bare β-Si3N4(0001), C atom (bonded to H and 2 C) of intact adsorbed Pt(MeCp)Me3, coverage 0.67 per nm²; HSE06 ΔSCF on r2SCAN+rVV10 geometries (remark: not checked against measurements; the surface is metastable, as it has a lower form; partly dissociated, with a bond stretched by over 18%; at best metastable, as a reacted form is lower); core-level C 1s binding-energy shift (relative to C bonded to H, 2 C and Pt in gaseous Pt(MeCp)Me3, 1.43, 1.43 and 2.33 Å from its heavy neighbours) 0.02 eV
4H-SiC, Nb atom occupying a Si lattice site, 4H polytype, charge 0, spin 1/2, on the quasi-cubic site of Si, about C1 symmetry, nucleus: Si with 4 C at 1.85 to 1.89 Å, 3.16 Å from the atom with the most spin; DD-PBE0 on HSE06 geometries (remark: not fully relaxed); net spin on the atom (in its Voronoi cell) 0.015 electrons
Cl dopant at the O site of amorphous Ga-Zn-O with cation ratio Ga:Zn = 2:1, O site, first coordination shell in the undefected structure: 2 Ga (1.84, 1.88 Å) + 1 Zn (1.96 Å); r2SCAN (remark: a learned potential made the glass; not checked against measurements; one site in one model); Fermi level, counted upwards from the conduction band minimum, at which the ion takes two electrons and parts into a neutral O vacancy and a distant ion (charge +1) 0.33 eV
WO3 model cluster WO2(OH)-OWO2OH at the second intermediate of its tungsten–oxygen bond cleavage by H3PO4 in aqueous medium, 4 further explicit waters, etchant at 1 mol/L, a path on which the metal first binds the new group; at this point: with the bond whole and a new group other than water on the metal; B3LYP-D4/C-PCM; W-O distance (bond to the leaving group) 1.865 Å
Pt_5/ZnO(10-10) (wurtzite, bare surface), minimum-energy configuration found, non-reacted with the surface; r2SCAN+rVV10 (remark: this method missed its lab check; the intact adatom is only metastable; rests on an intact structure that is metastable against reacting with the surface); energy to detach one atom as an isolated adatom 1.94 eV
polar o-phase ZrO2 (Pca2_1) doped with Sc on 6.25% of cation sites, with 1.56% of the O sites vacant for charge compensation and a further 3.12% vacant uncompensated, zero stress, single Zr30Sc2O61 SQS, homogeneous polarization switching via the tetragonal phase; r2SCAN+rVV10; mean travel of the anions relative to the cations 0.551 Å; effective charge of an anion over its travel -1.97 e
reaction Al(C2H5)2* + ZrCpCl3* → Al(C2H5)2Cl* + ZrCpCl2* on Al-terminated D023-ZrAl3(110); harmonic transition-state theory on optB88-vdW//rev-vdW-DF2 (remark: the same calculation in rev-vdW-DF2 missed its lab check on barriers; a reactant or product has no intact minimum; further bonds break past the saddle); log10 of the backward rate constant in s⁻¹ (300 °C, per site at unit coverages) 5.3
Al2Pt (Fm-3m), CaF2-type lattice, uniaxial strain perpendicular to (111), no lateral (Poisson) relaxation; r2SCAN; volume change (at 1.2% tensile strain) 1.2 %; volume change (at 3% tensile strain) 3.0 %; volume change (at 6% tensile strain) 6.0 %; volume change (at 9% tensile strain) 9.0 %; volume change (at 12% tensile strain) 12.0 %; volume change (at 15% tensile strain) 15.0 %
In vacancy near the pseudomorphic In0.5Ga0.5As/InP(001) interface, 2.2 Å into the In0.5Ga0.5As from interface 1, site bonded to 4 As; r2SCAN (remark: one site in one model; one charge is only metastable; the defect moves or rebonds away from this site; not converged with the cell's size; the same calculation in HSE06 missed its lab check); transition level above valence band of In0.5Ga0.5As (+1/0) 0.47 eV
InP, H atom occupying a P lattice site, neutral, H relaxed off-center, resembling a vacancy-interstitial pair; PBEsol (partly with r2SCAN force constants) + T-matrix (remark: not checked against measurements); lowest resonant phonon-scattering frequency (sharp or broad, from the scattering phase shifts) 1.4 THz
polar orthorhombic HfO2 (Pca2_1), Si-Ti pair (Si_Hf–Ti_Hf), charge -3, spin 3/2, about C1 symmetry, nucleus: O with 3 Hf at 2.08 to 2.14 Å, 5.76 Å from the atom with the most spin; HSE06 (remark: a state with opposed spins is lower; the ground state is unsure; the electron may be partly the host's own); net p spin on the atom (in its PAW sphere) 0.019 electrons
Al(CH3CH(CH2)CH3)F2 adsorbed on Al/Ru-terminated RuAl(110); rev-vdW-DF2; longest C-C bond length within the adsorbate 1.54 Å; C-H bond length within the adsorbate 1.15 Å; Al-F bond length within the adsorbate 1.69 Å